{"compound": "HfTiGe2Si2", "space_group": "C2, monoclinic", "system": "+2.4% biaxial strain in the (001) plane, other dimensions held", "method": "MACE-MPA-0 (machine-learned potential)", "energy relative to the unstrained structure [meV/atom]": 15.85, "average in-plane stress (σxx + σyy)/2 (tensile > 0) [GPa]": 6.091}
{"compound": "TiN", "method": "MS2", "near-Fermi-level density of states (DOS, window half-width ≈ 0.2 eV) [states/eV per atom]": 0.406, "⟨vF⟩ [10⁵ m/s]": 7.359, "G_VRH [GPa]": 204.2, "aggregate Young's modulus Y (VRH) [GPa]": 501.7, "c11 [GPa]": 668.0, "c12 [GPa]": 128.1, "observed": "shear modulus 192 GPa (cubic), Young's modulus 350 GPa, C11 625 GPa (cubic), C12 165 GPa (cubic)"}